[WC] Zr3CN2 in C2/m, #12 (remark: doubtful: it includes the strain energy of another functional's geometry): enthalpy of formation = -1.8 eV/atom